Computed values

DFT (PBE) predicts that MgNd6MnCo (Immm) has a formation energy of 0.02 eV per atom.
rSCAN predicts that La2CrAlO6 (R-3) (remark: doubtful: it includes the strain energy of another functional's geometry) has a formation energy of -3.45 eV per atom.
As measured, KO3Cl (P21/m) has a formation enthalpy of -397.73 kJ/mol (298.15 K). SevenNet-l3i5 (machine-learned potential) gives monoclinic KO3Cl (P21/m) a formation energy of -0.75 eV per atom.
SevenNet-0 (machine-learned potential) predicts that CaZrC4 (P-1) has a formation energy of -0.08 eV per atom.